Calculated properties

Crystal; Symmetry; System; Functional; Remark; Result
Ba2Lu2O5; P4/mmm; -; r2SCAN; without LO-TO splitting; highest zone-center phonon frequency 724 cm⁻¹
tetragonal CsCuSi2; P4_2/mmc; -; HSE06; -; volume 50.3 Å³ per atom
GeSb2Te4; R3m; +3% uniaxial strain along [11-20], other dimensions held; r2SCAN+rVV10; -; "energy relative to the unstrained cell 6.072 meV/atom; uniaxial stress, positive in tension 1.995 GPa"
Be2SnSiP4; I-4; +2% biaxial strain in the (001) plane; HSE06; -; calculated band gap 1.77 eV
LiNa2SbSeS3; Cm; -; evGW@r2SCAN; -; calculated smallest direct gap 3.990 eV
tetragonal Ir2ZnZr; P4/mmm; -; LDA; -; formation energy -0.67 eV per atom
tetragonal Al2CaTe4; I422; -; rev-vdW-DF2; -; formation energy -0.83 eV per atom
hexagonal CoGeN2; P6_3/mmc; -; MACE-MPA-0 (machine-learned potential); "doubtful: it relaxed to a cell whose proportions differ from the given one's by over 8%; without LO-TO splitting"; highest zone-center phonon frequency 487 cm⁻¹